First-principles data

| Compound | Symmetry | Method | Remark | net spin moment [Bohr magnetons per atom] |
|---|---|---|---|---|
| NiTiTe<sub>2</sub> | P-3m1 | r²SCAN | - | 0.00 |
| CaNb2CN2 | P63/mmc | r²SCAN | - | 0.00 |
| LaBiTe | P4/nmm | r2SCAN+rVV10 | - | 0.00 |
| Pm3S4 | I-42d | r2SCAN+rVV10 | 4f moments left out | 0.00 |
| HgScTe | P4/nmm | r²SCAN | - | 0.00 |
| Cu<sub>2</sub>GeSe<sub>3</sub> | Pnma | HSE06 | - | 0.00 |
| marcasite-type RuSb<sub>2</sub> | - | r2SCAN+rVV10 | - | 0.00 |
| TiNb<sub>6</sub>V<sub>4</sub>O<sub>14</sub> | C2/c | r2SCAN+U | - | 0.00 |